First-principles data

Rh2InSn, (100)-oriented film, ~9 Å slab cut parallel to {110} of the cubic parent structure, with Fe occupying the outermost In sites / r²SCAN / density of electronic states g(E) within roughly 0.2 eV on either side of the Fermi level: 0.565 states/eV per atom / spin polarisation near the Fermi level: -32.49 % / highest spin moment of any atom: 3.455 μ_B
rhombohedral PtAgCu2(11-20) surface (space group R-3m), 6.8 Å thick layer / GGA-PBEsol (remark: doubtful) / density of electronic states g(E) within roughly 0.2 eV on either side of the Fermi level: 0.472 states/eV per atom
cubic SrTl3(111) surface (space group Pm-3m), 16.9 Å thick layer / LDA (remark: doubtful: the cells may differ in a second way, such as a distortion that only some of them made, so their differences needn't come from the stated change) / density of electronic states g(E) within roughly 0.2 eV on either side of the Fermi level: 0.665 states/eV per atom
ScAuSn (space group P63mc), (10-10) surface, 15.7 Å film / GAM / density of electronic states g(E) within roughly 0.2 eV on either side of the Fermi level: 0.403 states/eV per atom
tetragonal Ca2AuGa (space group P4/mmm) / LDA / density of electronic states g(E) within roughly 0.2 eV on either side of the Fermi level: 0.552 states/eV per atom
hexagonal TiIr3 (space group P6_3/mmc) / GGA-PBEsol / density of electronic states g(E) within roughly 0.2 eV on either side of the Fermi level: 0.867 states/eV per atom / GH: 173.8 GPa / Hill Young's modulus EH: 441.5 GPa / elastic stiffness constant C11: 574.7 GPa / elastic stiffness constant C12: 189.0 GPa / elastic stiffness constant C13: 186.1 GPa
tetragonal La2AsSe(110) surface (space group P4/mmm), 12.1 Å thick layer / GGA-PBEsol (remark: doubtful) / density of electronic states g(E) within roughly 0.2 eV on either side of the Fermi level: 0.329 states/eV per atom
Cu6InSn (space group P-6m2), (11-20) surface, 5.4 Å film / GGA-PBEsol / density of electronic states g(E) within roughly 0.2 eV on either side of the Fermi level: 0.360 states/eV per atom
tetragonal HfZrSn (space group P4/nmm) / r2SCAN+rVV10 / density of electronic states g(E) within roughly 0.2 eV on either side of the Fermi level: 0.698 states/eV per atom
orthorhombic La5Ga2(110) surface (space group Ibam), 14.0 Å thick layer / r2SCAN+SOC / density of electronic states g(E) within roughly 0.2 eV on either side of the Fermi level: 1.087 states/eV per atom
GaAl2PAs2 (space group Immm), (001) surface, 22.7 Å film / r²SCAN / density of electronic states g(E) within roughly 0.2 eV on either side of the Fermi level: 0.339 states/eV per atom
tetragonal RuGeSi(001) surface (space group P4/nmm), 16.1 Å thick layer / GGA-PBEsol / density of electronic states g(E) within roughly 0.2 eV on either side of the Fermi level: 0.389 states/eV per atom
orthorhombic HfB(100) surface (space group Cmcm), 10.5 Å thick layer / HSEsol / density of electronic states g(E) within roughly 0.2 eV on either side of the Fermi level: 0.308 states/eV per atom
RhPt4, (110)-oriented film, ~9 Å slab cut parallel to {210} of the cubic parent structure, with Pd occupying the outermost Pt sites / HSE / density of electronic states g(E) within roughly 0.2 eV on either side of the Fermi level: 0.755 states/eV per atom
Ca5Ag4Zn, (101) film, about 7 Å thick ({510} on the underlying cubic axes) / GGA-PBEsol / density of electronic states g(E) within roughly 0.2 eV on either side of the Fermi level: 0.626 states/eV per atom
orthorhombic Y2Ni2Sn(010) surface (space group Immm), 8.3 Å thick layer / r²SCAN / density of electronic states g(E) within roughly 0.2 eV on either side of the Fermi level: 0.814 states/eV per atom
Y2CuTe, (010)-oriented film, about 11 Å thick, orientation given in the ordered crystal's axes, with sulfur in place of the outermost tellurium / HSE / density of electronic states g(E) within roughly 0.2 eV on either side of the Fermi level: 0.531 states/eV per atom
orthorhombic ZrTi3N2(010) surface (space group Amm2), 6.9 Å thick layer / LDA / density of electronic states g(E) within roughly 0.2 eV on either side of the Fermi level: 0.845 states/eV per atom
orthorhombic FeGeOS(010) surface (space group P2_12_12_1), 7.2 Å thick layer / GGA-PBEsol / density of electronic states g(E) within roughly 0.2 eV on either side of the Fermi level: 0.554 states/eV per atom / spin polarisation near the Fermi level: -67.65 % / highest spin moment of any atom: 2.291 μ_B
ZrW4Mo5 (space group P4/mmm), (101) surface, 9.3 Å film / rev-vdW-DF2 / density of electronic states g(E) within roughly 0.2 eV on either side of the Fermi level: 0.900 states/eV per atom
Ag2CuInS4 (space group I-4), (100) surface, 11.2 Å film / r2SCAN+D3(BJ)-ATM / density of electronic states g(E) within roughly 0.2 eV on either side of the Fermi level: 0.441 states/eV per atom
monoclinic Ir2Co2NiAl5(110) surface (space group P2/m), 7.9 Å thick layer / BEEF-vdW / density of electronic states g(E) within roughly 0.2 eV on either side of the Fermi level: 0.605 states/eV per atom
rhombohedral Pd2AuSn4(10-11) surface (space group R-3m), 7.5 Å thick layer / vdW-DF-cx / density of electronic states g(E) within roughly 0.2 eV on either side of the Fermi level: 0.387 states/eV per atom
CsVMo2O8, (10-10) film, about 15 Å thick, with Cr for the outermost Mo / r²SCAN / density of electronic states g(E) within roughly 0.2 eV on either side of the Fermi level: 0.127 states/eV per atom / spin polarisation near the Fermi level: 100 % / highest spin moment of any atom: 1.471 μ_B